Formula  Space group  measured  Functional  Remark  ΔHf [eV per atom]
PbO  P212121  PbO (β (yellow)): formation enthalpy = -51.94 kcal/mol (298 K)  hybrid DFT (HSE06)  -  -0.98
Ta4NbGe  Amm2  -  DFT (r2SCAN)  -  -0.13
La4Ir4ZnPd3  P2/m  -  DFT-PBEsol  -  -0.68
CaCuO2  Cmmm  -  DFT (r2SCAN)  -  -1.90
Zn2MnNbO6  P1  -  TM  doubtful: it includes the strain energy of another functional's geometry  -1.95
Mg8Rh2Au  C2/m  -  DFT-PBEsol  -  -0.34
Be4CdZn3Te8  P3m1  -  SG4  -  -0.28
LaSc5Rh4  P4/mmm  -  rMS-RPBEl  doubtful: it includes the strain energy of another functional's geometry  -0.78
Cs2PbCl2At2  I4/mmm  -  DFT (LDA)  doubtful: it includes the strain energy of another functional's geometry  -1.50
CaMg2V2O8  R3m  -  DFT-PBEsol  -  -2.62
Mg8SbAs3N2  Amm2  -  DFT (r2SCAN)  -  -0.69
CaAs2  Pnma  -  mBEEF  doubtful: it includes the strain energy of another functional's geometry  -0.82